First-principles data

wurtzite GaN (P63mc), Al on Ga's site next to F on N's site, charge 0, atom: F with 1 Al at 1.75 Å and 1 Ga at 2.00 Å, part of the defect | r2SCAN ΔSCF (remark: such values missed their lab check, which had only other elements) | core-level F 1s binding-energy shift (relative to F on N's site at charge +2) -1.32 eV | initial-state part of the F 1s shift (relative to F on N's site at charge +2) -1.88 eV | final-state (screening) part of the F 1s shift (relative to F on N's site at charge +2) 0.56 eV
interstitial O₂ molecule in a-InGaZnO of composition In:Ga:Zn = 3:1:2, at a site beside a void where it rests at charge 0 as a triplet O₂ molecule, O–Zn bonds of 2.27 Å and 2.13 Å, Fermi level at the conduction band minimum, against O₂ gas | HSE (remark: a learned potential made the glass; not checked against measurements, and a related check on crystals missed; without dispersion; one site in one model; includes a lasting rearrangement of the glass) | formation energy (charge -1) 0.51 eV | formation energy (charge -2) 0.26 eV
the reaction ZrCp2Cl2* + SiH3* → ZrCp2Cl* + SiH3Cl* on Si-terminated ZrSi2(021) (axes c < a < b) | harmonic transition-state theory on optB88-vdW//rev-vdW-DF2 (remark: the same calculation in rev-vdW-DF2 missed its lab check on barriers; the barrier may be far too high, as the path may not begin at the reactant's lowest pose) | log10 of the forward rate constant in s⁻¹ (200 °C, per site at unit coverages) -4.7 | log10 of the forward rate constant in s⁻¹ (300 °C, per site at unit coverages) -1.7 | log10 of the forward rate constant in s⁻¹ (400 °C, per site at unit coverages) 0.4 | log10 of the backward rate constant in s⁻¹ (300 °C, per site at unit coverages) 8.2
4H-silicon carbide, substitutional S on the C site (SC), 4H polytype, charge +2, C3v symmetry, atom: the defect's S, with 4 Si as neighbours | r²SCAN | on-site force constant (stiffest axis, with all other atoms held) 20.1 eV/Å² | on-site force constant (middle axis, with all other atoms held) 20.0 eV/Å² | on-site force constant (softest axis, with all other atoms held) 19.9 eV/Å²
amorphous Ga-Zn-O with Ga:Zn = 1:5, Zn atom (with a share of the trapped electrons; neighbours O at 2.03, 2.08 and 2.10 Å; nearest metal Zn at 2.44 Å; 1.54 Å from the defect) at an O vacancy (charge 0; the missing O was bonded to 4 Zn; nearest metals Zn at 1.5 Å, Zn at 1.7 Å, Zn at 2.4 Å, Zn at 2.9 Å and Zn at 3.0 Å) | r²SCAN (remark: not checked against measurements; a learned potential made the glass; includes a lasting rearrangement of the glass; with the core hole its sign may differ) | initial-state Zn 1s binding-energy shift (relative to its element's mean in the defect-free film) 0.60 eV | initial-state Zn 1s binding-energy shift (relative to the same atom without the defect) 0.56 eV
bare Si(100) p(2×2) surface with tilted dimers, Si atom (in Cl2Si; bonded to 2 Cl, and to 2 Si of the surface) of the adsorbed product of the step SiCl3* → SiCl2* + Cl* (earlier: Si2Cl6 dissociates at its bond to SiCl3; SiCl3 = trichlorosilyl), coverage 0.85 × 10¹⁴ cm⁻² | PBEsol ΔSCF on r2SCAN+rVV10 geometries (remark: not checked against measurements; the product may have lower forms) | core-level Si 2p3/2 binding-energy shift (relative to Si bonded to 3 Cl and Si in gaseous Si2Cl6) -2.93 eV
a bilayer of WSSe (S-W-Se from the bottom) on WSSe (Se-W-S from the bottom) in AbA BcB stacking, under a vertical pressure of 4 GPa, sites lettered from the bottom, anions in capitals | r2SCAN+rVV10 (remark: not checked against measurements) | electron transfer from the lower layer to the upper 4.35 ×10¹² cm⁻²
clean (110) face of TiO₂ in the rutile structure, surface Ti atom (bonded to 5 O, and to C of the adsorbate; 0.9 Å below the adsorbate-free surface's top heavy atom) beside the adsorbed product of the step ZnEt2 → ZnEt* + Et*, coverage 0.87 × 10¹⁴ cm⁻² | HSE06 ΔSCF on r2SCAN+rVV10 geometries (remark: its lab check passed, but had no case like this; the product may have lower forms; less sure, as electrons probably drifted into a level that the hole pulls down; less sure for a transition metal in a compound) | core-level Ti 2p3/2 binding-energy shift (relative to the substrate's own line) -0.78 eV
Al-doped wurtzite ZnO with Al on 4.17% of cation sites and charge-compensating vacancies on 2.08% of cation sites, no applied stress, one SQS realization with cell contents Zn₄₅Al₂O₄₈ | GGA-PBEsol (remark: the same calculation in r2SCAN+rVV10 missed its lab check; the gap is narrow, which makes responses unsure) | optical permittivity perpendicular to c 5.00 | optical permittivity along c 5.04
a-InGaZnO (In:Ga:Zn = 3:1:1), In atom (bonded to 5 O; 3.60 Å from the defect) at an O vacancy holding two H (charge +2; as one H on metal and a hydroxyl; the missing O was bonded to 1 In and 2 Ga; nearest metals Ga at 1.9 Å, Ga at 2.2 Å, In at 2.8 Å, In at 3.4 Å and In at 3.5 Å) | r²SCAN (remark: such values missed their lab check, which had only other elements; a learned potential made the glass) | quadrupole coupling C_Q of ¹¹⁵In 59 MHz | field-gradient asymmetry η 0.81
monoclinic zirconia (P2₁/c, monoclinic), F at an interstitial site complexed with substitutional Nb on the Zr site (Fᵢ–Nb_Zr), charge -1, spin 1/2, about C1 symmetry, nucleus: O with 3 Zr at 2.16 to 2.26 Å and 1 Nb at 2.19 Å, 2.19 Å from the atom with the most spin | PBEsol on HSE06 geometries | isotropic ¹⁷O hyperfine coupling a 1.78 MHz | axial ¹⁷O hyperfine coupling b (A∥ = a + 2b) -3.56 MHz | quadrupole coupling eQVzz/h of ¹⁷O -0.82 MHz | net spin on the atom (in its Voronoi cell) 0.037 electrons
SiMe4 adsorbed on bare MgO(100), adsorbed without dissociation, 0.71/nm² | r2SCAN+rVV10 (remark: not checked against measurements) | adsorption energy (negative if bound) -0.42 eV
cubic ruthenium aluminide (Pm3̄m, cubic), La diffusion via vacancies, substituting for Al, as a complex with a vacant Al site | r²SCAN (remark: not checked against measurements; a structure wasn't relaxed in its final electronic state; an upper bound; activation energies built on it missed their lab check) | migration barrier (in all three dimensions) 3.96 eV | top of the highest hop in which the guest moves (above the lowest guest-vacancy pair) 1.82 eV
Si₂Cl₆ adsorbed on Si-terminated PtSi(011) (b < a < c) precovered with 5.7 Cl nm⁻², in-plane cell area 1.58 nm² | r2SCAN+rVV10//rev-vdW-DF2 (remark: the same calculation in rev-vdW-DF2 missed its lab check on clean surfaces; the surface itself rearranges) | adsorption energy (negative if bound) -0.38 eV | change in adsorption energy from the clean surface (positive if weaker) 0.19 eV
gaseous BCl(OMe), name: chloro(methoxo)boron | binary-encounter-Bethe (BEB) theory on G0W0 levels//ωB97X-D3(BJ) (remark: not checked against measurements) | total electron-impact ionization cross section at 10 eV 0.142 Å² | total electron-impact ionization cross section at 12 eV 0.341 Å² | total electron-impact ionization cross section at 15 eV 1.25 Å² | total electron-impact ionization cross section at 20 eV 3.31 Å² | total electron-impact ionization cross section at 30 eV 6.43 Å² | total electron-impact ionization cross section at 50 eV 9.11 Å²
amorphous In-Ga-Zn oxide (In:Ga:Zn = 2:3:1), O vacancy holding one H (charge 0; as H on metal; the missing O was bonded to 1 In and 2 Ga; nearest metals Ga at 1.7 Å, In at 2.2 Å, Ga at 2.4 Å, Ga at 3.4 Å and Ga at 3.8 Å) | r²SCAN (remark: not checked against measurements; a learned potential made the glass; this form is never the stable one in HSE06) | standard deviation of the whole ESR pattern from In, Ga and H hyperfine splittings 108.7 mT | standard deviation of the whole ESR pattern from In, Ga and H hyperfine splittings (without the nucleus that adds most) 69.3 mT | participation ratio of the spin (as a share of a cell of about 170 atoms) 0.043
gas-phase dissociative ionization e⁻ + MnEt(CO)4 → Mn(CO)4 + C2H5⁺ + 2 e⁻ | ωB97M-V//ωB97X-D3(BJ) (remark: not checked against measurements; a ground state's spin is unsure) | thermochemical threshold energy at 0 K 10.67 eV
O-precovered Ru(0001) (0.25 ML, hcp sites, 2×2), Hf atom (bonded to 4 N, and to O of the surface) of intact adsorbed Hf(NEt2)4, coverage 0.57 × 10¹⁴ cm⁻² | RPBE ΔSCF on r2SCAN+rVV10 geometries (remark: its lab check passed, but had no case like this; its calibration, in a metal, may not carry over; less sure for a transition metal in a compound) | core-level Hf 4f7/2 binding energy (from the Fermi level, calibrated to one measured line) 15.15 eV
the reaction TaBr5* → TaBr4* + Br* on Al-terminated Al3Ta(110) precovered with 3.6 CH3CH(CH2)CH3 per nm², 1.4 nm² cell | harmonic transition-state theory on optB88-vdW//rev-vdW-DF2 (remark: the same calculation in rev-vdW-DF2 missed its lab check on clean surfaces' barriers; the layer rearranges into a higher form than its reference, and a lower one may exist; any barrier to entering the layer is left out; may be too fast, as any rise to the separated fragments isn't counted) | log10 of the reaction probability per collision from the gas (300 °C, if the layer doesn't block it) -2.8
defect complex of an oxygen vacancy and an added nitrogen atom near the a-Al₂O₃/a-InGa₃Zn₂O₈ heterointerface, z = 1.2 Å into amorphous Al₂O₃, with z = 0 at interface 1 | HSE (remark: one site in one model; the passivant doesn't stay bonded at the defect) | net spin moment (charge state +4) 1 μB | length of the N atom's shortest bond, to O (charge state +4) 1.140 Å | intrinsic atomic orbital (IAO) charge of the N atom (charge state +4) 0.18 e | largest Hirshfeld spin of one atom, on N (charge state +4) 0.60 μB
excess boron atom in a-Ta₃₆Si₁₄N₅₀, averaged over supercells, no ZPE correction | PBEsol on rescaled r2SCAN geometries (remark: not checked against measurements; the glass itself settled at a site, which makes this unsure; the glass itself settled at a saddle, which makes this unsure; a most stable site has a host atom moved to another place, and a lower one may have been missed; for H in metallic glasses such barriers are mostly above the measured ones; a learned potential made the glass) | activation energy of diffusion 2.50 eV
hydroxylated monoclinic HfO2(-111), with 2.3 terminal OH and 2.3 bridging OH per nm², O atom (in Cl2OV; bonded to V, and to Hf of the surface) of the adsorbed product of the step O-H* + VOCl3 → O-VOCl2* + HCl, coverage 0.76 per nm² | PBEsol ΔSCF on r2SCAN+rVV10 geometries (remark: its lab check passed, but had no case like this; the product may have lower forms) | core-level O 1s binding energy (from the vacuum level of the adsorbate-free surface, calibrated to one measured line) 535.85 eV | core-level O 1s binding-energy shift (relative to the substrate's own line) 0.50 eV
zinc-blende boron phosphide (F4̄3m, cubic), Mn at an interstitial site (Mnᵢ) | r2SCAN with HSE06 band edges (remark: a lower state may be missing; a further charge may be stable) | lowest stable charge -1 e
slab model of the orthorhombic Pca21 Hf₀.₅Zr₀.₅O₂ (010) surface (free-standing, 6 cation layers), polar axis c, Hf and Zr in alternate planes, 2×1 cell, bare, doped with 1 Ge for Hf per 53 Å² cell, dopants in the second cation layer | one-shot HSE06 on r2SCAN+rVV10 orbitals and geometries (remark: the same calculation in r2SCAN+rVV10 missed its lab check) | segregation energy from the film's middle (negative if favorable) -0.560 eV per Ge
gaseous SeBr3, name: selenium tribromide | binary-encounter-Bethe (BEB) theory on G0W0 levels//ωB97X-D3(BJ) (remark: not checked against measurements) | total electron-impact ionization cross section at 10 eV 0.104 Å² | total electron-impact ionization cross section at 12 eV 1.27 Å² | total electron-impact ionization cross section at 15 eV 4.29 Å² | total electron-impact ionization cross section at 20 eV 8.82 Å² | total electron-impact ionization cross section at 30 eV 14.1 Å² | total electron-impact ionization cross section at 50 eV 17.4 Å²
cubic Y2O3 (Ia-3), Ni on Y's site, charge 0, spin 1/2, on the Y site with 6 O at a mean 2.28 Å, about Ci symmetry, nucleus: O with 3 Y at 2.20 to 2.25 Å and 1 Ni at 2.33 Å, 2.33 Å from the atom with the most spin, mean of 2 alike | r2SCAN on HSE06 geometries | quadrupole coupling eQVzz/h of ¹⁷O -2.75 MHz | net spin on the atom (in its Voronoi cell) 0.084 electrons
zinc-blende SiGe (F-43m), interstitial F next to interstitial O, an ordered alloy, charge 0, spin 1/2, about Cs symmetry, nucleus: Si with 4 Ge at 2.38 to 2.40 Å, 2.38 Å from the atom with the most spin | DD-PBE0 on HSE06 geometries (remark: this charge is never the stable one; sensitive to the k-mesh; the isotropic part lacks core polarization) | isotropic ²⁹Si hyperfine coupling a -19.1 MHz | axial ²⁹Si hyperfine coupling b (A∥ = a + 2b) -4.61 MHz
bare (111)-oriented iridium surface, ordered monolayer of the carboxylic acid C5H10O2 (R-COOH → RCOO* + ½ H2, R = butyl) | BEEF-vdW on rev-vdW-DF2 geometries (remark: not checked against measurements; a thicker slab probably binds a little more strongly; a small difference, which magnifies errors) | reaction energy per added molecule (on going from 3.93 to 4.49 per nm², negative if favourable) -0.5 eV | reaction energy per added molecule (on going from 4.49 to 5.24 per nm², negative if favourable) -0.3 eV
Ge(110) whose top-layer Ge atoms each carry one H, etch step (*Ge)(*GeH)GeF2 + F(g) → (*GeH)GeF3 + *Ge• (F• breaking the Ge-Ge back bond; once the site has reacted with 1 HF), surface area of 1.36 nm² per cell | r2SCAN+rVV10 (remark: not checked against measurements) | reaction energy (from the separated reactants to the product) -3.52 eV
(112̄0) face of alpha-AlF₃, reaction Al(HCOO)3* → Al vacancy + Al(HCOO)3(g) at a top Al atom (originally bonded to 5 F), surface area of 1.39 nm² per cell | rev-vdW-DF2//r2SCAN+rVV10 (remark: not checked against measurements; a state may be metastable) | desorption energy of the etch product 5.30 eV
N vacancy in the near-interface region of Si₃N₄ on polar-face Al₀.₂₅Ga₀.₇₅N, 3.4 Å into the amorphous Si3N4 from interface 1, the metal face, (0001), of Al0.25Ga0.75N against Si3N4, total charge +1, reaction: the N vacancy + H2 → 2 H on its cations | r2SCAN + transition-state theory with a kT/h prefactor (remark: one path at one site in one model; not checked against measurements) | log10 of the zero-point-corrected forward rate per second (at 125 °C) 3.2 | log10 of the zero-point-corrected forward rate per second (at 400 °C) 7.4 | log10 of the zero-point-corrected reverse rate per second (at 125 °C) -7.5 | log10 of the zero-point-corrected reverse rate per second (at 400 °C) 1.1
a Ga dangling bond (backed by three As) near the interface of HfO2 on GaAs(110), 1.0 Å into the GaAs from interface 2, the lower (110) face of GaAs against HfO2, total charge 0, reaction: Ga• + H2O → Ga-OH + H | r2SCAN+rVV10 (remark: one path at one site in one model; the released atom ends up bonded, not free; not checked against measurements) | reverse barrier 0.85 eV